## Fe₄PrSb₁₂ (111) surface (space group No. 204), terminated by Fe (out of 4 Fe) over 3 Sb (out of PrSb₆) and 3 Sb
r2SCAN results
E_vac − E_F: 4.30 eV

## AgLa₃ (001) surface (space group No. 123), terminated by La over La and Ag
r2SCAN results
E_vac − E_F: 2.75 eV

## Ga₅FeHf (100) surface (space group No. 123), terminated by 3 Ga over HfFeGa₂
r2SCAN results
E_vac − E_F: 4.74 eV

## InSc₄N₃ (10-10) surface (space group No. 194), terminated by In (out of Sc₂InN₂) over 2 Sc (out of Sc₄N₂), 2 N (out of Sc₂InN₂), Sc₂In (out of Sc₂InN₂), Sc₂N₂ (out of Sc₄N₂), Sc₂N₂ (out of Sc₂InN₂) and Sc₂InN₂
r2SCAN results
E_vac − E_F: 3.05 eV

## TiZr₃O (100) surface (space group No. 221), terminated by Zr₂O over ZrTi
r2SCAN results
E_vac − E_F: 2.88 eV

## Ti₂Sr₂As₂OF₂ (101) surface (space group No. 139), terminated by F over Sr
r2SCAN results
E_vac − E_F: 2.05 eV

## Ni₆La₆P₁₇ (110) surface (space group No. 217), terminated by La₂P₅ over 2 P
r2SCAN results
E_vac − E_F: 4.06 eV

## Ca5Mg4Rh4 (space group I4/m), (100) surface, ending in half a plane of Ca over Rh
r2SCAN results
E_vac − E_F: 3.13 eV

## Rh₂Ca₁₃ (132) surface (space group No. 2), terminated by Rh2Ca13 over Rh2Ca13
r2SCAN results
E_vac − E_F: 2.88 eV

## V2S3 (space group P-1), (010) surface, ending in half a plane of VS2 over half a plane of VS2 and V2S2
r2SCAN results
E_vac − E_F: 5.27 eV

## Ga₇AuCa₂ (100) surface (space group No. 99), terminated by CaAuGa₃ over CaGa₄
r2SCAN results
E_vac − E_F: 4.00 eV

## Ti₆ON₂ (0001) surface (space group No. 162), terminated by 3 Ti over ON₂
r2SCAN results
E_vac − E_F: 4.86 eV

## Al₁₆Rh₇Ti₆ (111) surface (space group No. 225), terminated by 3 Ti over 3 Al
r2SCAN results
E_vac − E_F: 4.02 eV

## Zn₄AuPt₂ (010) surface (space group No. 65), terminated by half a layer of AuZn₂ over Pt
r2SCAN results
E_vac − E_F: 4.58 eV

## Mg₃Ba₂Si₄ (20-1) surface (space group No. 12), terminated by Mg over Si and 2 Si
r2SCAN results
E_vac − E_F: 3.22 eV

## V₂TiC (100) surface (space group No. 63), terminated by V2TiC over V2TiC
r2SCAN results
E_vac − E_F: 3.51 eV